First-principles data

In₄PNSb₂ (space group Amm2, No. 38) / PET-MAD-S 1.6 (machine-learned potential) / G_VRH 22.69 GPa / Young's modulus (Voigt–Reuss–Hill average) 60.34 GPa / VRH Poisson's ratio 0.329 / Vickers hardness predicted by an empirical model 3.427 GPa / polycrystalline P-wave velocity 3.930 km s⁻¹ / speed of sound (shear waves, polycrystal) 1.982 km s⁻¹
Ta₄Nb₃ (space group P6/mmm, No. 191) / LDA / electronic density of states near the Fermi level (within about 0.2 eV) 0.999 states/eV per atom